## solid Sn(C12H20P)2 (C12H20P has SMILES CC(C)(C)c1ccc(C(C)(C)C)[p-]1), molecular crystal, sp. gr. P21/c, Z$_{prim}$ = 8, one ordered configuration of the disordered crystal
r²SCAN+rVV10//rev-vdW-DF2 results
remark: the same calculation in rev-vdW-DF2 missed its lab check on differences between like compounds
ΔE$_{sub}$ (static, no vibrations): 140.9 kJ/mol
ΔH$_{subl}$ at 298 K (est., static energy less 2RT): 135.9 kJ/mol

## reaction ZnBr$_2$(cr) = ZnBr$_2$(g), framework structure, space group I41/acd, Z = 16 per primitive cell
PBE0-D4//rev-vdW-DF2 results
remark: the same calculation in rev-vdW-DF2 missed its lab check on differences between like compounds
ΔE$_{sub}$ (static, no vibrations): 146.6 kJ/mol
enthalpy of sublimation at 298 K: 143.1 kJ/mol
ΔE$_{disp}$ (D4 part of the static sublimation energy): 59.2 kJ/mol

## solid Fe(C8H15N2O)2 (C8H15N2O has SMILES CC([O-])=C(C)N=NC(C)(C)C), molecular crystal, P21, Z = 6 (primitive cell)
rev-vdW-DF2 results
remark: this method missed its lab check on differences between like compounds; this functional's sublimation energies depend on the pseudopotentials
ΔE$_{sub}$ (static, no vibrations): 127.0 kJ/mol
ΔH$_{subl}$ at 298 K (est., static energy less 2RT): 122.0 kJ/mol
cohesive energy of the crystal relative to unrelaxed molecules: 136.2 kJ/mol
molecular relaxation energy (gas-phase minimum minus isolated molecule at its crystal geometry): -9.2 kJ/mol

## the sublimation 1/2 Li2(hmds)2(C5H10O)2(s) → LiC11H28NOSi2(g) (C5H10O has SMILES C1CCOCC1), molecular crystal, space group P21/c, 4 formula units per primitive cell
r²SCAN+rVV10//rev-vdW-DF2 results
remark: the same calculation in rev-vdW-DF2 missed its lab check on differences between like compounds
ΔE$_{sub}$ (static, no vibrations): 174.5 kJ/mol
ΔH$_{subl}$ at 298 K (est., static energy less 2RT): 169.5 kJ/mol